First-principles data

Task: estimate the PET-OMat-S (machine-learned potential) result for Pb4FeRuTa2O12 in I4/mmm, no. 139 (remark: doubtful: the cell and its end members may not have kept one structure).
Answer: ΔE_mix vs. P4/mmm Pb2FeTaO6 and P4/mmm Pb2RuTaO6 -7.447 meV/atom